Formula & Symmetry & Case & lab value & Functional & Remark & Electron effective mass [m_e] \\
\hline
cinnabar-type HgSe & P3221 & - & HgSe (zinc blende, F-43m): electron mass = 0.03 m_e & rev-vdW-DF2 & - & 1.21 \\
C20H10I8O4 & P-1 & - & - & rVV10 & doubtful & 2.57 \\
orthorhombic ZnMg3Se2Te2 & Pmm2, No. 25 & - & - & MS-B86bl & - & 0.21 \\
KAl2TaO6 & R-3 & - & - & HSE06 & - & 1.25 \\
GaNCl & C2/m & - & - & LDA & - & 2.28 \\
MgLaLuO4 & Aem2 & at 2 GPa & - & AM05 & - & 1.23 \\
monoclinic Ag2Na4I5Cl & C2/m, No. 12 & - & - & r2SCAN & - & 0.29 \\
SnZrO3 & P4mm & +0.5% uniaxial strain along [110] & - & r2SCAN & - & 0.34 \\